First-principles data

When the C_i defect in Co2Si-type dinickel germanide is calculated with r2SCAN, the binding energy of a single interstitial C atom is -2.81 eV, the relaxation volume of one C interstitial is 8.9 Å³ and the net spin moment change of the simulation cell after inserting one carbon atom is 0.00 μB.

We ran r2SCAN on the C_i defect in hexagonal ordered Ni2Ge0.5Si0.5 (P-62m, no. 189) and found that its binding energy of a single interstitial C atom is -2.43 eV, its relaxation volume of one C interstitial is 9.4 Å³ and its net spin moment change of the simulation cell after inserting one carbon atom is 0.00 μB.

We ran r2SCAN on the C_i defect in CsCl-type NiGa and found that its binding energy of a single interstitial C atom is -2.94 eV, its relaxation volume of one C interstitial is 10.7 Å³ and its net spin moment change of the simulation cell after inserting one carbon atom is 0.00 μB.